Computed values

* orthorhombic tridymite (silicon dioxide) [C222_1, No. 20], +4.5% uniaxial strain along [010]: revPBE+D3(BJ) calculated energy band gap 5.9 eV; vs experiment: unstrained SiO2 (quartz, P3121): band gap 9.0 eV (approximate)
* cubic perovskite calcium titanium oxide: DFT-HSE06 calculated energy band gap 3.3 eV; vs experiment: CaTiO3 (Pnma): band gap 3.5 eV (powder)